DFT results

chalcopyrite As2SnZn [I-42d] by DFT-PBE -> formation energy -0.2 eV per atom; vs experiment: formation enthalpy = -58.6 kJ/mol
Tl-2212 (Ba2CaCu2O8Tl2) by DFT-PBE -> formation energy -1.5 eV per atom
1T-CrTe2 [P-3m1] by revPBE+D3 (remark: D3 may have made this false) -> formation energy -0.3 eV per atom
tetragonal SrC2 [I4/mmm] by DFT-PBE -> formation energy 0.0 eV per atom; vs experiment: formation enthalpy = -18 kcal/mol (298 K)
Bi4Ge3O12 [I-43d] by vdW-DF3-opt2 -> formation energy -1.6 eV per atom
monoclinic Cu2O2Pb [C2/c] by DFT (LDA) -> formation energy -0.8 eV per atom
defect chalcopyrite CdIn2Te4 by PBE+D3 -> formation energy -0.3 eV per atom
NbF5 [C2/m] by optB86b-vdW -> formation energy -3.2 eV per atom; vs experiment: formation enthalpy = -1813.8 kJ/mol (298 K)